First-principles data

According to r2SCAN+U+rVV10, CsSrFe2Br8 [P-1] has a Bader volume averaged over Cs sites of 39.6 Å3, a Bader volume averaged over Sr sites of 20.0 Å3, a Bader volume averaged over Fe sites of 13.5 Å3 and a Bader volume averaged over Br sites of 40.8 Å3.